## monoclinic gallium(II) telluride (space group C2/m, #12)
HSE results
calculated smallest valence-to-conduction band separation at the same k-point: 1.70 eV
expt.: band gap 1.8 eV (layered, 0 K)

## Cs2MgHg2Te4 (space group Ibam, #72)
HSE results
calculated smallest valence-to-conduction band separation at the same k-point: 2.19 eV
calculated SOC-corrected band gap: 1.83 eV

## AgAuPa2N4 (space group R-3m, #166)
HSE results
calculated smallest valence-to-conduction band separation at the same k-point: 2.75 eV
calculated density: 10.08 g/cm³

## Ca4NiO5 (space group C2/m, #12)
HSE results
calculated smallest valence-to-conduction band separation at the same k-point: 5.08 eV